Computed values

formula & space group & method & remark & UBi–YBi mixing energy (Fm-3m endmembers as reference) [meV atom⁻¹] \\
\hline
YUBi2 & #123 & GGA-PBEsol & doubtful & 8.322 \\